First-principles data

amorphous 2:2:1 indium-gallium-zinc oxide, Ga atom (bonded to 5 O at 1.88 to 2.09 Å), defect-free, melt-quenched sample 2 by r2SCAN with semicore states (remark: such values missed their lab check; a learned potential made the glass) → ⁷¹Ga quadrupole coupling constant (C_Q) -13.1 MHz
low-density amorphous structure of InGaZnO4 at 5.53 grams per cubic centimetre, Ga atom (bonded to 4 O at 1.84 to 1.88 Å), defect-free, melt-quenched sample 4 by LAK on r2SCAN geometries (remark: such values missed their lab check; a learned potential made the glass) → ⁷¹Ga quadrupole coupling constant (C_Q) -13.0 MHz
amorphous 1:3:2 indium-gallium-zinc oxide, Ga atom (bonded to 4 O; 3.01 Å from the defect) at an O vacancy holding one H (charge +1; as H on metal; the missing O was bonded to 2 In and 1 Ga; nearest metals Ga at 1.8 Å, In at 2.1 Å, In at 2.2 Å, Ga at 3.1 Å and Ga at 3.2 Å) by LAK on r2SCAN geometries (remark: such values missed their lab check; a learned potential made the glass; the sign means little, as η is near 1) → ⁷¹Ga quadrupole coupling constant (C_Q) 20.5 MHz
amorphous 3:1:1 indium-gallium-zinc oxide, Ga atom (bonded to 5 O; 3.97 Å from the defect) at interstitial H (charge -1; as a hydroxyl; nearest metals Zn at 2.3 Å, Zn at 2.5 Å, In at 2.5 Å, In at 2.8 Å and Ga at 3.0 Å) by r²SCAN (remark: such values missed their lab check; a learned potential made the glass; metals trap two of the electrons, and in HSE06 such forms are almost never as stable as charge +1; includes a lasting rearrangement of the glass) → ⁷¹Ga quadrupole coupling constant (C_Q) -17.5 MHz, quadrupolar asymmetry 0.50
amorphous Ga2O3, Ga atom (bonded to 5 O; 3.81 Å from the defect) at interstitial H (charge -1; as H on metal; nearest metals Ga at 1.6 Å, Ga at 2.3 Å, Ga at 2.6 Å, Ga at 2.7 Å and Ga at 3.1 Å) by HSE06 on r2SCAN geometries (remark: such values missed their lab check; a learned potential made the glass; usually not the lowest form at this charge; includes a lasting rearrangement of the glass) → ⁷¹Ga quadrupole coupling constant (C_Q) -19.1 MHz
amorphous In-Ga-O with In:Ga = 1:5, Ga atom (bonded to 4 O; 3.97 Å from the defect) at an O vacancy (charge +2; the missing O was bonded to 1 In and 3 Ga; nearest metals In at 2.0 Å, Ga at 2.2 Å, Ga at 2.4 Å, Ga at 2.8 Å and Ga at 3.3 Å) by HSE06 on r2SCAN geometries (remark: such values missed their lab check; a learned potential made the glass; includes a lasting rearrangement of the glass) → ⁷¹Ga quadrupole coupling constant (C_Q) 27.0 MHz
amorphous In-Ga oxide (In:Ga = 1:1), Ga atom (bonded to 5 O; 3.43 Å from the defect) at interstitial H (charge -1; as H on metal; nearest metals In at 1.9 Å, In at 2.0 Å, Ga at 2.6 Å, In at 2.9 Å and Ga at 3.4 Å) by HSE06 on r2SCAN geometries (remark: such values missed their lab check; a learned potential made the glass; usually not the lowest form at this charge; includes a lasting rearrangement of the glass) → ⁷¹Ga quadrupole coupling constant (C_Q) -18.7 MHz
amorphous 1:2:1 indium-gallium-zinc oxide, Ga atom (neighbours O at 1.75, 1.83, 1.84 and 2.17 Å; nearest metal Ga at 2.77 Å; 2.64 Å from the defect) at an O vacancy (charge +2; the missing O was bonded to 3 Ga; nearest metals Ga at 2.5 Å, Ga at 2.6 Å, Ga at 2.8 Å, Zn at 3.5 Å and Ga at 3.6 Å) by HSE06 on r2SCAN geometries (remark: such values missed their lab check; a learned potential made the glass; includes a lasting rearrangement of the glass) → ⁷¹Ga quadrupole coupling constant (C_Q) 47.1 MHz, quadrupolar asymmetry 0.40
amorphous 4:1:1 indium-gallium-zinc oxide, Ga atom (bonded to 4 O; 3.05 Å from the defect) at an O vacancy (charge +2; the missing O was bonded to 1 In, 1 Ga and 2 Zn; nearest metals In at 2.3 Å, Zn at 2.4 Å, Zn at 2.5 Å, Ga at 3.1 Å and Zn at 3.2 Å) by r²SCAN (remark: such values missed their lab check; a learned potential made the glass; includes a lasting rearrangement of the glass) → ⁷¹Ga quadrupole coupling constant (C_Q) 11.6 MHz, quadrupolar asymmetry 0.87
amorphous 4:2:3 indium-gallium-zinc oxide, Ga atom (bonded to 4 O; 3.36 Å from the defect) at an O vacancy holding one H (charge -1; as H on metal; the missing O was bonded to 3 In; nearest metals In at 1.4 Å, In at 2.1 Å, In at 2.3 Å, Zn at 2.9 Å and Zn at 3.3 Å) by HSE06 on r2SCAN geometries (remark: such values missed their lab check; a learned potential made the glass; it may ionize in a larger cell; metals trap two of the electrons, and in HSE06 such forms are almost never as stable as charge +1) → ⁷¹Ga quadrupole coupling constant (C_Q) 16.2 MHz
amorphous In-Ga-O with In:Ga = 1:2, Ga atom (bonded to 5 O; 3.85 Å from the defect) at an O vacancy holding one H (charge +1; as H on metal; the missing O was bonded to 1 In and 2 Ga; nearest metals Ga at 1.9 Å, Ga at 2.0 Å, In at 2.3 Å, In at 3.3 Å and Ga at 3.5 Å) by LAK on r2SCAN geometries (remark: such values missed their lab check; a learned potential made the glass) → ⁷¹Ga quadrupole coupling constant (C_Q) 12.1 MHz
amorphous In-Ga-Zn oxide (In:Ga:Zn = 2:1:3), Ga atom (bonded to 4 O; 2.76 Å from the defect) at interstitial H (charge -1; as a hydroxyl; nearest metals Ga at 2.4 Å, Zn at 2.5 Å, Zn at 2.5 Å, In at 2.5 Å and Zn at 2.6 Å) by r²SCAN (remark: such values missed their lab check; a learned potential made the glass; it may ionize in a larger cell; metals trap two of the electrons, and in HSE06 such forms are almost never as stable as charge +1; includes a lasting rearrangement of the glass) → ⁷¹Ga quadrupole coupling constant (C_Q) 17.3 MHz, quadrupolar asymmetry 0.09